First-principles data

| Compound | Case | Functional | Remark | Al 2p3/2 XPS peak position on a binding-energy scale zeroed at the adsorbate-free surface's vacuum level and calibrated with one measured line [eV] |
|---|---|---|---|---|
| bare amorphous Al2O3 | Al atom (bonded to 2 C and Cl, and to O of the surface) of intact adsorbed AlMe2Cl, coverage 0.90 per nm² | r2SCAN ΔSCF on r2SCAN+rVV10 geometries | its lab check passed, but had no case like this; one small patch, and a learned potential made the glass; its calibration, in a metal, may not carry over; at best metastable, as a reacted form is lower | 79.15 |